Calculated properties

rVV10 run on C4H10N2O4 (space group Pccn), +2% biaxial strain in the (010) plane, other dimensions held finished: electron band mass = 3.11 m_0
PBEsol run on hexagonal WO3 (space group P6/mmm), +2% biaxial strain in the (11-20) plane, other dimensions held finished: electron band mass = 0.25 m_0 [experiment: unstrained WO3 (P21/c): electron mass 0.9 m_e (298 K, approximate value)]
GLLB-SC run on As2O3 (space group R3m), -3% uniaxial strain along [1-100] finished: electron band mass = 0.50 m_0
r2SCAN run on alpha′-gallium sesquisulfide (space group Cc), +2.4% biaxial strain in the (001) plane finished: electron band mass = 0.30 m_0
LDA run on GaBN2 (space group C2/m) finished: electron band mass = 0.49 m_0
rVV10 run on CAl4I6O (space group R3m) finished: electron band mass = 0.77 m_0
r2SCAN run on NbIrPb (space group F-43m) finished: electron band mass = 0.26 m_0
r2SCAN run on Ba2CdBi2 (space group Cmc21) finished: electron band mass = 0.07 m_0
GAM run on YAgSeTe (space group R-3m), on the lattice of LaAgSeTe finished: electron band mass = 0.66 m_0
r2SCAN run on PbTiAs2O8 (space group P-3) (remark: doubtful) finished: electron band mass = 2.67 m_0
PBEsol run on pseudobrookite magnesium dititanate, -0.8% biaxial strain in the (010) plane (remark: doubtful) finished: electron band mass = 1.84 m_0
HSE06 run on 15R-zinc(II) sulfide (space group R3m), +0.75% uniaxial strain along [0001] finished: electron band mass = 0.20 m_0 [experiment: unstrained ZnS (hexagonal (C6v)): electron mass 0.28 m_e (single crystal)]
HISS run on NiCo2HfO6 (space group R3), +0.8% biaxial strain in the (0001) plane finished: electron band mass = 1.28 m_0
r2SCAN run on PbSnMgTe3 (space group Imm2) (remark: doubtful: the gap is so narrow that the bands may be inverted) finished: electron band mass = 0.22 m_0
mTASK run on Mg2PbO4 (space group C2/m) finished: electron band mass = 0.36 m_0
PBEsol run on Mo2S2SeTe, sheet, +1.6% biaxial strain in its plane finished: electron band mass = 0.51 m_0
r2SCAN run on RbNaSc2S4 (space group P-6m2) finished: electron band mass = 0.70 m_0
mTASK run on SrSnO3 (space group Imma) finished: electron band mass = 0.33 m_0
PBEsol run on Na2TeF6 (space group P-31m), P-31m order with 33% unlike pairs finished: electron band mass = 3.38 m_0
LDA run on RbYO2 (space group R-3m), +3.38% shear strain between [11-20] and [1-100] finished: electron band mass = 0.55 m_0
HLE17 run on RbAlAsH (space group P6_3mc) finished: electron band mass = 0.20 m_0
WC run on Ca2Ge3O8 (space group C2/m) finished: electron band mass = 0.37 m_0
r²SCAN+rVV10 run on SnZnO2 (space group P2_1/m) finished: electron band mass = 0.37 m_0
PBEsol run on oxide argyrodite Li6PO5Br, +1.5% biaxial strain in the (001) plane, other dimensions held finished: electron band mass = 0.53 m_0
vdW-DF-cx run on Ca4ZnS5 (space group R-3m) finished: electron band mass = 0.46 m_0
r²SCAN+D3(BJ)-ATM run on C14H16Cl2N2O6 (space group P-1), at 8 GPa finished: electron band mass = 3.96 m_0
HSEsol+SOC run on SrSiCl6 (space group Fm-3m), on the lattice of BaSiCl6 finished: electron band mass = 0.46 m_0
r2SCAN run on YLuO3 (space group Pnma) finished: electron band mass = 0.46 m_0
LDA run on K2PdHg2Cl8 (space group C2/m), -1.5% biaxial strain in the (100) plane (remark: doubtful: it relaxed to a cell whose proportions differ from the given one's by over 8%) finished: electron band mass = 1.57 m_0
HSE06 run on Na2H4InO4Br (space group P4/nmm) finished: electron band mass = 0.43 m_0
PBEsol+D3(BJ) run on AlGaS2Se (space group Cmc21), -0.8% biaxial strain in the (010) plane (remark: doubtful) finished: electron band mass = 0.40 m_0
r2SCAN run on Zn3In2Se6 (space group R3), +1.5% uniaxial strain along [11-20] finished: electron band mass = 0.14 m_0